Simulation summary

formula & space group & functional & remark & maximum zone-center phonon frequency (no LO-TO splitting) [cm^-1] \\
\hline
cubic OsPdSb & No. 216 & DFT-PBEsol & without LO-TO splitting & 222 \\